Computed values

formula & space group & system & functional & result \\
\hline
ScKSnS$_{4}$ & Imma & - & HISS & computed band gap E$_{g}$ 1.70 eV \\
ordered Cd$_{0.2}$Zn$_{0.8}$S$_{0.4}$Se$_{0.6}$ & R3m & +2.4% equibiaxial strain in (0001), other strain components zero & mBJ & computed E$_{g}$^dir 2.625 eV \\